DFT results

Task: estimate the r2SCAN+rVV10//rev-vdW-DF2 result for the reaction CCC(C)O* → CCO* + C2* on Mo(110) (remark: the same calculation in rev-vdW-DF2 missed its lab check).
Answer: forward activation barrier from the adsorbed reactant 0.59 eV

Q: What does LAK on r2SCAN geometries give for an O atom (bonded to 1 In, 1 Ga and 1 Zn; 2.77 Å from the defect) at interstitial H (charge +1; as a hydroxyl; nearest metals In at 2.5 Å, Zn at 2.5 Å, Zn at 2.5 Å, Ga at 2.7 Å and Ga at 3.0 Å) in amorphous indium gallium zinc oxide with an atomic ratio of In:Ga:Zn = 3:1:2 (remark: such values missed their lab check; a learned potential made the glass)?
A: The C_Q (e²qQ/h) of ¹⁷O is 6.04 MHz.

Task: estimate the r2SCAN+rVV10 result for tBuNH2 adsorbed on amorphous SiO2 with 4.1 OH per nm² (coverage 0.69 per nm², intact) (remark: one small patch, and a learned potential made the glass; the surface is metastable, as it has a lower form; at best metastable, as a reacted form is lower in r2SCAN+rVV10).
Answer: Q_Bader(adsorbate), net 0.14 e and shift in the local vacuum level above the surface upon adsorption -0.07 eV

Task: estimate the LAK on r2SCAN geometries result for an In atom (bonded to 5 O at 2.04 to 2.25 Å) in amorphous In-Ga-Zn oxide (In:Ga:Zn = 1:1:2) (defect-free, quenched sample 5) (remark: such values missed their lab check, which had only other elements; a learned potential made the glass).
Answer: ¹¹⁵In NQCC (C_Q) -250 MHz

Task: estimate the harmonic transition-state theory on rev-vdW-DF2 result for the reaction Al(EtCp)I* → Al(EtCp)* + I* on Al/Ni-terminated NiAl(110) (remark: this method missed its lab check on barriers; no saddle was found on the path).
Answer: log10(k_rev/s⁻¹) at 300 °C, per site at unit coverages 8.7

Task: estimate the ωB97M-V//ωB97X-D3(BJ) result for the gas-phase ion-pair formation e⁻ + ZnCl(dmp) → ZnCl⁻ + dmp⁺ (rearranged) + e⁻ (dmp: 3-dimethylaminopropyl) (remark: not checked against measurements).
Answer: thermochemical onset at 0 K 6.38 eV

Task: estimate the r2SCAN+rVV10//rev-vdW-DF2 result for cyclo[CH2CH2CH2CH2CH2] adsorbed on Si-terminated PtSi(011) (axes b < a < c) (remark: the same calculation in rev-vdW-DF2 missed its lab check).
Answer: surface binding energy of the adsorbate, Eb (negative if bound) -0.47 eV and ΔEf [CH₄(g)/H₂(g) reference] 3.45 eV

Task: estimate the LAK on r2SCAN geometries result for a Ga atom (bonded to 4 O; 3.48 Å from the defect) at interstitial H (charge -1; as H on metal; nearest metals In at 1.8 Å, Zn at 2.0 Å, In at 2.8 Å, Ga at 2.9 Å and Zn at 3.2 Å) in amorphous indium gallium zinc oxide with an atomic ratio of In:Ga:Zn = 1:3:2 (remark: such values missed their lab check; a learned potential made the glass; usually not the lowest form at this charge).
Answer: ⁷¹Ga quadrupolar coupling constant C_Q -10.5 MHz

Task: estimate the LAK on r2SCAN geometries result for a Zn atom (bonded to 4 O; 3.06 Å from the defect) at interstitial H (charge -1; as a hydroxyl; nearest metals In at 2.4 Å, Zn at 2.6 Å, In at 2.8 Å, In at 2.8 Å and In at 3.1 Å) in amorphous indium gallium zinc oxide with an atomic ratio of In:Ga:Zn = 4:1:1 (remark: such values missed their lab check; a learned potential made the glass; metals trap two of the electrons, and in HSE06 such forms are almost never as stable as charge +1; includes a lasting rearrangement of the glass).
Answer: zinc-67 quadrupolar coupling C_Q 47.7 MHz

Q: What does DFT-r2SCAN give for polar orthorhombic (Pca21) ZrO2 with Se on 6.25% of the anion sites (stress-free, Zr32O60Se4 cell)?
A: The mean static dielectric constant at fixed strain is 30.0, the static dielectric constant along the long a axis at fixed strain is 25.7, the constant-strain static dielectric constant, b-axis component is 28.4 and the ε33^S (static, polar axis c) is 35.9.

Q: What does HSE06 ΔSCF on r2SCAN geometries give for Hf on Ga's site in CuAu-I ordered InGaAs2 (P-4m2) (In and Ga in alternate (001) planes (the real alloy is mostly random), charge +1, atom: As with 1 Ga at 2.50 Å, 1 Hf at 2.58 Å and 2 In at 2.66 Å, 2.6 Å from the defect) (remark: such values missed their lab check; one k-point can split like atoms by about 0.3 eV)?
A: The change in arsenic 3d binding energy from its perfect-crystal value is 0.15 eV.

Q: What does r2SCAN+rVV10 give for SiH2(NEt2)2 adsorbed on β-Si3N4(0001) with 6.0 F and 6.0 NH per nm² (coverage 0.67 per nm², intact)?
A: The Q_Bader(adsorbate), net is 0.06 e and the shift in the local vacuum level above the surface upon adsorption is -0.31 eV.

Task: estimate the DFT-r2SCAN result for an In atom (bonded to 5 O; 2.06 Å from the defect) at an O vacancy (charge +2; the missing O was bonded to 1 In, 1 Ga and 1 Zn; nearest metals In at 2.1 Å, Ga at 2.3 Å, Zn at 2.4 Å, In at 3.0 Å and In at 3.4 Å) in amorphous InGaZnO₄ (a-InGaZnO₄) (remark: not checked against measurements; a learned potential made the glass; without the cell's charged background, about 0.2 eV higher per unit of positive charge; with the core hole its sign may differ).
Answer: In 1s binding energy shift in the initial-state approximation, relative to the In mean in the pristine film 0.56 eV and ΔEB(In 1s, initial state) with respect to the same site in the defect-free cell 0.09 eV

Task: estimate the PBE0-D3(BJ)//ωB97X-D3(BJ) result for electron-impact cracking of Ru(C₆H₆)(C₄H₆) gas to Ru(C₄H₆)⁺ + C₆H₆ + 2e⁻ (ligand: butadiene) (remark: not checked against measurements).
Answer: thermochemical onset at 0 K 9.28 eV

Task: estimate the B2GP-PLYP-D3(BJ)//ωB97X-D3(BJ) result for the gas-phase dissociative ionization e⁻ + n-C4F9 → n-C3F7 + CF2⁺ + 2 e⁻ (parent molecule: nonafluorobutyl radical) (remark: not checked against measurements).
Answer: thermochemical onset at 0 K 13.46 eV

Task: estimate the HSE06 on r2SCAN+rVV10 geometries result for zinc blende Ga₀.₇₅Sc₀.₂₅N doped with 4.17% Lu on the cation sites (stress-free, one quasi-random Ga34Sc12Lu2N48 cell) (remark: not checked against measurements).
Answer: total energy difference with respect to the wurtzite phase 66.8 meV per formula unit

Task: estimate the r2SCAN+rVV10 result for wurtzite-structure GaN with 25% of its cation sites occupied by Sc (stress-free, one quasi-random Ga36Sc12N48 cell, uniform polarization reversal through the layered hexagonal structure).
Answer: volume per cation site (TS) 23.07 Å3, (c/a)_TS 1.339 and calculated band-gap energy (at the transition state) 2.04 eV

Q: What does B2GP-PLYP-D3(BJ)//ωB97X-D3(BJ) give for dissociative electron attachment to gas-phase WCl(NH₂) yielding W(NH₂)⁻ + Cl (remark: not checked against measurements; a ground state's spin is unsure)?
A: The thermochemical onset at 0 K is 4.16 eV.

Task: estimate the transition-state theory on HSE06-D3(BJ)//r2SCAN+rVV10 with a ωB97M-V cluster correction result for the etch step (*Si)3SiCl + MeOH(g) → (*Si)3Si(OCH3) + HCl(g) (MeOH replacing Cl) on chlorine-terminated silicon (111) with one Si-Cl bond per top-layer atom (1.15 nm² cell) (remark: r2SCAN+rVV10 missed its lab check on barriers).
Answer: log10 of the reaction rate per free site in s⁻¹ from the gas phase at 1 Torr and 25 °C -26.2, log10 of the reaction rate per free site in s⁻¹ from the gas phase at 1 Torr and 250 °C -14.7, log10 of the reaction rate per free site in s⁻¹ from the gas phase at 1 Torr and 600 °C -8.4, common logarithm of the rate coefficient in s⁻¹ for crossing the barrier from the adsorbed state at 25 °C -18.1 and common logarithm of the rate coefficient in s⁻¹ for crossing the barrier from the adsorbed state at 250 °C -5.8

Q: What does r2SCAN+rVV10 give for tetragonal P42/nmc Hf₀.₅Zr₀.₅O₂ with Lu substituting 6.25% of the cation sites and charge-compensating vacancies on 1.56% of the O sites (clamped to the polar phase's (111) plane at -2% biaxial strain, in its own lowest orientation, one quasi-random Hf15Zr15Lu2O63 cell) (remark: the tetragonal cell is distorted, and is tetragonal only on average)?
A: The average transverse effective charge Z*T of Lu is 3.92 e, the average transverse effective charge Z*T of Hf is 5.22 e, the average transverse effective charge Z*T of Zr is 5.36 e and the average transverse effective charge Z*T of O is -2.64 e.

Task: estimate the ωB97M-V//ωB97X-D3(BJ) result for the FeF(CO)₄ + F⁻ channel of DEA to gaseous FeF₂(CO)₄ (remark: not checked against measurements; the double hybrid and the other functionals disagree; a ground state's spin is unsure).
Answer: thermochemical onset at 0 K 0.17 eV

Q: What does transition-state theory on optB88-vdW//r2SCAN+rVV10 give for the reaction [C6H17N2Si]* + Hf(NEtMe)4 → NEtMe* + [C6H17N2Si]Hf(NEtMe)3* (Hf(NEtMe)4 = tetrakis(ethylmethylamido)hafnium) at a full inhibitor layer of bis(dimethylamino)dimethylsilane (bound by SiMe2(NMe2)2 → SiC6H17N2* + ½ H2; 1.9 per nm²), less one molecule per cell, on clean ruthenium (0001) surface (1.57 nm² cell, gas at 10 Pa) (remark: not checked against measurements; from a constrained structure, not a true saddle; with estimated vibrations)?
A: The decadic logarithm of the rate coefficient in s⁻¹ for reaction out of the adsorbed state at 250 °C is -16.3.

Q: What does DD-PBE0 on HSE06 geometries give for B on C's site next to F on C's site in 4H-SiC (P63mc) (4H polytype, charge +1, spin 1/2, on the quasi-cubic site of C and the quasi-cubic site of C, about C1 symmetry, nucleus: B with 4 Si at 1.87 to 1.96 Å, part of the defect, 4.9 Å from the atom with the most spin) (remark: this charge is never the stable one)?
A: The isotropic component of the boron-11 hyperfine interaction is -1.23 MHz, the b(¹¹B) (A∥ = a + 2b) is 1.49 MHz, the nuclear quadrupole coupling constant of ¹¹B is 0.57 MHz and the N↑ − N↓ in the atom's Voronoi cell is 0.015 electrons.

Task: estimate the DFT-r2SCAN result for an O atom (neighbours Zn at 1.93 Å (which has 4 O), Zn at 1.96 Å (5 O), In at 2.12 Å (5 O), Zn at 2.32 Å (5 O)) in amorphous In-Ga-Zn oxide (In:Ga:Zn = 4:2:3) (defect-free, quenched sample 4) (remark: not checked against measurements; a learned potential made the glass).
Answer: O 1s binding energy shift in the initial-state approximation, relative to the O mean in the pristine film -0.54 eV